| Formula | Case | Theory | Remark | Transition-state energy referenced to the vapor-phase reactant [eV] |
|---|---|---|---|---|
| the reaction H2O* → OH* + H* on Mo(110) precovered with 2.7 CH2CHCH2 per nm² | 1.12 nm² cell | optB88-vdW//rev-vdW-DF2 | the same calculation in rev-vdW-DF2 missed its lab check on clean surfaces' barriers; any barrier to entering the layer is left out | -0.20 |